Simulation summary

formula	space group	method	electronic DOS in a window of about ±0.4 eV centered on the Fermi energy [states/eV per atom]
In3Au5O4	Cm	rev-vdW-DF2	0.166